First-principles data

When orthorhombic TaNbMo2P4 (space group Pmm2) is calculated with PET-OMat-S (machine-learned potential), the formation energy is -0.79 eV/atom.